| Compound | Space group | Theory | Remark | Result |
|---|---|---|---|---|
| molybdenum tetrafluoride oxide | P21/c | r2SCAN+rVV10 | - | theoretical direct band gap 4.25 eV |
| LiTl(SeO4)2 | C2/m | HSE06 hybrid DFT | - | theoretical direct band gap 3.24 eV; theoretical band gap with SOC 3.18 eV; theoretical minimum direct band gap with spin-orbit coupling 3.25 eV |
| BaNbO2(AsO4) | P21/c | HSE06 hybrid DFT | - | theoretical direct band gap 5.30 eV; theoretical band gap with SOC 5.27 eV |
| Rb2PuI4Br2 | C2/m | HSE06 hybrid DFT | - | theoretical direct band gap 1.55 eV |
| RbKPb2F6 | Amm2 | HSE06 hybrid DFT | - | theoretical direct band gap 4.76 eV; theoretical band gap with SOC 4.35 eV; theoretical minimum direct band gap with spin-orbit coupling 4.40 eV |
| Y3VO6 | Cmc21 | HSE06 hybrid DFT | - | theoretical direct band gap 3.19 eV |
| NaAgCdCl4 | Imma | HSE06 hybrid DFT | - | theoretical direct band gap 3.96 eV; theoretical band gap with SOC 3.89 eV |
| PuPO4 | P21/c | HSE06 hybrid DFT | - | theoretical direct band gap 3.51 eV |
| Rb3Tl3AgCl8 | C2/m | HSE06 hybrid DFT | - | theoretical direct band gap 0.98 eV; theoretical band gap with SOC 0.96 eV |
| Ba2Cd(OH)6 | P21/c | HSE06 hybrid DFT | - | theoretical direct band gap 4.90 eV; theoretical band gap with SOC 4.90 eV |
| C12H8CuN6O7 | C2/c | HSE06 hybrid DFT | - | theoretical direct band gap 3.86 eV |
| Ba3Sn2MoO9 | C2/m | HSE06 hybrid DFT | - | theoretical direct band gap 1.76 eV |
| K3NpBr6 | P21/c | HSE06 hybrid DFT | - | theoretical direct band gap 3.81 eV |
| CsNpBS4 | P21/m | HSE06 hybrid DFT | - | theoretical direct band gap 1.63 eV |
| C9H8N2O | P21 | HSE06 hybrid DFT | - | theoretical direct band gap 3.44 eV; theoretical band gap with SOC 3.40 eV |
| Tl3Tb2DySe6 | C2/m | HSE06 hybrid DFT | 4f levels left out | theoretical direct band gap 2.23 eV; theoretical band gap with SOC 1.65 eV; theoretical minimum direct band gap with spin-orbit coupling 1.99 eV |